r2SCAN+rVV10 run on Cs3Zr2Cl9 [P63/mmc, No. 194] finished: V/N = 29.9 Å³ per atom
r2SCAN+D3 run on CuAuIBr [Cmme, No. 67] finished: calculated E_g = 1.20 eV
r2SCANh run on ZrAuGa [F-43m, No. 216] finished: calculated E_g = 1.14 eV
r2SCAN+U+V (U and V by linear response) run on KMo2F7 [Fm-3m, No. 225], element: Mo finished: r2SCAN+U+V max. site moment = 1.75 Bohr magnetons
r2SCAN meta-GGA run on Co2SnS4 [I-42m, No. 121] finished: highest magnetic moment on any atom = 2.21 Bohr magnetons, J_s = 0.00 T, energy gain of the FM state over the most stable alternative spin configuration = -145 meV per magnetic atom
r2SCAN meta-GGA run on Pt9Cu3B5 [P-62m, No. 189] finished: magnetization M = 0.00 μB per atom
r2SCAN meta-GGA run on CuW3TeI5 [P-1] finished: V/N = 32.6 Å³ per atom
r2SCAN meta-GGA run on Zn2NI [I-42d, No. 122] finished: magnetization M = 0.00 μB per atom
r2SCAN+U run on Na2Cu2Mn3O10 [C2/m] finished: density = 4.15 g/cc
r2SCANh run on LiAlS2 [R-3m, No. 166] finished: E_form = -1.43 eV atom⁻¹
r2SCAN+U run on Mg7Fe3O10 [C2/m, No. 12] finished: V/N = 9.9 Å³ per atom
r2SCAN linear response, mean field run on Sr2CoO2Cl2 [I4/mmm, No. 139] finished: T_N^MFA (linear response) = 372 K